According to r²SCAN, In2GaAl4PAs6 (space group Cm) (remark: doubtful: it includes the strain energy of another functional's geometry) has an energy of mixing from Ga3Al4PAs6 and In3Al4PAs6 in the Cm structure of -0.001 meV/atom.